{"compound": "Mo₈W", "space_group": "I4/mmm", "system": "neutral point defect V(Mo) (next to 6 Mo and 2 W), 27 atoms per supercell", "method": "r²SCAN", "remark": "doubtful", "electronic DOS in a window of about ±0.4 eV centered on the Fermi energy [states/eV per atom]": 0.635}
{"compound": "Ag₂Au", "space_group": "I4/mmm", "system": "point defect Cu(Ag), 1 of 18 replaced", "method": "LDA", "electronic DOS in a window of about ±0.4 eV centered on the Fermi energy [states/eV per atom]": 0.273}
{"compound": "AlAuSr₂", "space_group": "R3m", "system": "neutral point defect Al(Au), 52 atoms per supercell", "method": "PBEsol", "electronic DOS in a window of about ±0.4 eV centered on the Fermi energy [states/eV per atom]": 0.843}
{"compound": "BiZn₂Y₅", "space_group": "I4/mcm", "system": "neutral point defect Zn(Y) (14-fold site), 32 atoms per supercell", "method": "HISS", "electronic DOS in a window of about ±0.4 eV centered on the Fermi energy [states/eV per atom]": 0.498}
{"compound": "HgNa₃F₆", "space_group": "R3", "system": "neutral point defect V(Na) (site 2 of 3), 30 atoms per supercell", "method": "PBEsol", "remark": "doubtful: the average over energy may be far from the value at the Fermi level itself, and can even change the other way", "electronic DOS in a window of about ±0.4 eV centered on the Fermi energy [states/eV per atom]": 0.572}
{"compound": "TlPd₃H", "space_group": "Pm3̄m", "system": "point defect Hg(Tl), 1 of 7 replaced", "method": "PBEsol", "remark": "doubtful: the average over energy may be far from the value at the Fermi level itself, and can even change the other way", "electronic DOS in a window of about ±0.4 eV centered on the Fermi energy [states/eV per atom]": 0.298}
{"compound": "Al₈CuRh₂", "space_group": "C2/m", "method": "HISS", "electronic DOS in a window of about ±0.4 eV centered on the Fermi energy [states/eV per atom]": 0.234}
{"compound": "BiSr₄P₂", "space_group": "I4̄2d", "method": "r²SCAN", "electronic DOS in a window of about ±0.4 eV centered on the Fermi energy [states/eV per atom]": 0.750}
{"compound": "SnGa₃Pt₂Ba₂", "space_group": "P1", "method": "N12", "electronic DOS in a window of about ±0.4 eV centered on the Fermi energy [states/eV per atom]": 0.519}
{"compound": "Ag₃Pt₅", "space_group": "C2/m", "system": "point defect Li(Ag) (site 1 of 2), 1 of 9 replaced", "method": "r2SCAN+SOC", "electronic DOS in a window of about ±0.4 eV centered on the Fermi energy [states/eV per atom]": 0.790}
{"compound": "TiTe", "space_group": "P4/nmm", "method": "BEEF-vdW", "electronic DOS in a window of about ±0.4 eV centered on the Fermi energy [states/eV per atom]": 0.814}
{"compound": "Rh2CoAl3", "space_group": "P4/mmm", "system": "neutral Rh-on-Co antisite, 24-atom cell", "method": "HSE06", "electronic DOS in a window of about ±0.4 eV centered on the Fermi energy [states/eV per atom]": 0.167, "spin polarization near the Fermi level [%]": 24.39, "net spin magnetisation per cell [μ_B]": 2.532, "max. atomic spin moment ms [μ_B]": 1.315}
{"compound": "UIr2", "space_group": "Fd-3m", "system": "Zr substituting for U, 1 in 8", "method": "PBEsol", "electronic DOS in a window of about ±0.4 eV centered on the Fermi energy [states/eV per atom]": 1.659, "spin polarization near the Fermi level [%]": 29.54, "max. atomic spin moment ms [μ_B]": 1.150}
{"compound": "Al₆Ni₃Co₂Ru", "space_group": "I4mm", "method": "HSE06", "electronic DOS in a window of about ±0.4 eV centered on the Fermi energy [states/eV per atom]": 0.172, "spin polarization near the Fermi level [%]": 13.37, "max. atomic spin moment ms [μ_B]": 1.423}
{"compound": "Ag₂Ti₃", "space_group": "I4/mmm", "method": "r²SCAN", "electronic DOS in a window of about ±0.4 eV centered on the Fermi energy [states/eV per atom]": 1.035}
{"compound": "Hf6O", "space_group": "R-3", "system": "neutral O vacancy, 28-atom cell", "method": "HSE12s", "electronic DOS in a window of about ±0.4 eV centered on the Fermi energy [states/eV per atom]": 0.434}
{"compound": "Pd4NiAlP", "space_group": "P4/mmm", "system": "Zn substituting for Pd, 1 in 16", "method": "PBEsol", "electronic DOS in a window of about ±0.4 eV centered on the Fermi energy [states/eV per atom]": 0.330}
{"compound": "In₅ZnPd₆", "space_group": "C2/m", "system": "point defect Li(Pd) (next to 7 In, 6 Pd and 1 Zn), 1 of 12 replaced", "method": "PBEsol", "electronic DOS in a window of about ±0.4 eV centered on the Fermi energy [states/eV per atom]": 0.327}
{"compound": "La₈GeSe₇", "space_group": "I4/mmm", "system": "neutral point defect Hᵢ, 32 atoms per supercell", "method": "r²SCAN", "electronic DOS in a window of about ±0.4 eV centered on the Fermi energy [states/eV per atom]": 0.505}
{"compound": "TiNbMoGa", "space_group": "P4mm", "system": "Ge substituting for Ga, 1 in 8", "method": "r²SCAN", "electronic DOS in a window of about ±0.4 eV centered on the Fermi energy [states/eV per atom]": 0.486}
{"compound": "Ca2AuAg", "space_group": "Fm-3m", "system": "neutral Ag vacancy, 32-atom cell", "method": "PBEsol", "electronic DOS in a window of about ±0.4 eV centered on the Fermi energy [states/eV per atom]": 0.629}
{"compound": "GaAgSc", "space_group": "P31m", "system": "neutral point defect Sc(Ga), 27 atoms per supercell", "method": "r²SCAN", "electronic DOS in a window of about ±0.4 eV centered on the Fermi energy [states/eV per atom]": 0.497}
{"compound": "PtCo₂Hf₅", "space_group": "Fmmm", "system": "point defect Ir(Co), 1 of 8 replaced", "method": "SOGGA", "electronic DOS in a window of about ±0.4 eV centered on the Fermi energy [states/eV per atom]": 1.060}
{"compound": "Zn₄CuMg₅", "space_group": "P4/mmm", "system": "neutral point defect V(Zn) (8-fold site), 40 atoms per supercell", "method": "vdW-DF2", "electronic DOS in a window of about ±0.4 eV centered on the Fermi energy [states/eV per atom]": 0.317}